{"formula": "cassiterite (O2Sn)", "case": "pair made of Sn-site In and Sn-site Sb, charge +1, spin 1/2, about Cs symmetry, nucleus: Sb with 6 O at 1.96 to 2.01 Å, part of the defect, 5.08 Å from the atom with the most spin", "xc": "DD-PBE0 on HSE06 geometries", "quadrupole coupling eQVzz/h of ¹²¹Sb [MHz]": 67.9, "net spin on the atom (in its Voronoi cell) [electrons]": 0.000}
{"formula": "3C-GaP", "case": "Ga-site Sb, charge -1, spin 1/2, about C3v symmetry, nucleus: Sb with 3 P at 2.59 Å, part of the defect and with the most spin", "xc": "DD-PBE0 on HSE06 geometries", "quadrupole coupling eQVzz/h of ¹²¹Sb [MHz]": 353, "net spin on the atom (in its Voronoi cell) [electrons]": 0.313}